DFT results

rutile TiO2, (111) film clamped to the lattice of IrO2, space group C2/m; DD-PBE0 on r²SCAN+rVV10 geometries (remark: not checked against measurements; its symmetry isn't settled); theoretical band gap 3.10 eV
zinc-blende SiGe (space group F-43m), vacancy of Ge next to interstitial F, an ordered alloy, net spin 2 μB at charge -1 and 1 μB at charge -2; DFT (r2SCAN) (remark: the spin is unsure; one charge would lose its carrier to a band; such values missed their lab check); relaxation energy (charge -1, from the geometry of charge -2) 0.14 eV; Huang Rhys factor (charge -1, from the geometry of charge -2) 10; effective phonon energy (charge -1, along the -1/-2 configuration coordinate) 14 meV; effective phonon energy (charge -2, along the -1/-2 configuration coordinate) 13 meV; emission width at 0 K (hole capture at charge -2) 0.10 eV
gas-phase dissociative electron attachment e⁻ + Co(allyl)(CO)2 → Co(CO)2⁻ + allyl; ωB97M-V//ωB97X-D3(BJ) (remark: not checked against measurements; the double hybrid and the other functionals disagree; a ground state's spin is unsure; spin-contaminated); thermochemical threshold energy at 0 K 1.69 eV
amorphous Al2O3 sandwiched between TiN(001) electrodes with 5.2 additional O atoms/nm², Al atom (bonded to 4 O at 1.72 to 1.92 Å; 2.7 Å from the defect's centre; 5.3 Å into the amorphous Al2O3 from the electrode's outer plane) at an O vacancy (3.8 Å into the amorphous Al2O3 from the electrode's outer plane) in a stack; DFT (r2SCAN) (remark: one small model of the interface; the stack has a lower, rebuilt form); Bader charge of Al (ground state) 2.56 e; gain of electrons on the atom with a core hole (in the bands within about 1 eV of the Fermi level) 0.04
4H-SiC, complex of a phosphorus-on-silicon substitution and a silicon vacancy, 4H polytype, charge -3, on the Si site with 4 C at 1.88 to 1.89 Å and the Si site with 4 C at 1.89 to 1.90 Å; DFT (r2SCAN) (remark: such values missed their lab check); initial-state Si 2p binding-energy shift from the perfect crystal (mean over 2 atoms 3.4 Å from the defect's centre) -1.55 eV; initial-state C 1s binding-energy shift from the perfect crystal (one atom 3.4 Å from the defect's centre) -2.70 eV; initial-state Si 2p binding-energy shift from the perfect crystal (mean over 2 atoms 4.0 Å from the defect's centre) -1.53 eV
CH3Cl* → CH3* + Cl* on Ru(0001); r²SCAN+rVV10//rev-vdW-DF2 (remark: the same calculation in rev-vdW-DF2 missed its lab check); activation barrier from the adsorbed reactant 0.63 eV; energy of the transition state relative to the gas-phase reactant -0.17 eV
β-Ga2O3 (space group C2/m), carbon-on-oxygen substitution, threefold-coordinated O site with two tetrahedral Ga neighbors, neutral charge state, C relaxed off-center, defect concentration 1×10²⁰ cm⁻³; PBEsol (partly with r²SCAN force constants) + T-matrix and Boltzmann transport (remark: the same calculation in r2SCAN missed its lab check); mean phonon-defect scattering rate from the force-constant change alone (1.5 THz) 1.3 ns⁻¹; mean phonon-defect scattering rate from the force-constant change alone (2 THz) 7.1 ns⁻¹; mean phonon-defect scattering rate from the force-constant change alone (3 THz) 21 ns⁻¹; mean phonon-defect scattering rate from the force-constant change alone (4 THz) 73 ns⁻¹; mean phonon-defect scattering rate from the force-constant change alone (6 THz) 89 ns⁻¹
TiAlN2 (space group I4_1/amd), interstitial fluorine atom, most stable site, F takes a site of N and pushes that atom out, F next to 2 Al and 3 Ti and 1 N, host N displaced off the lattice sites; DFT (r2SCAN); Bader charge of F -0.92 e; Bader volume of F 9.4 Å³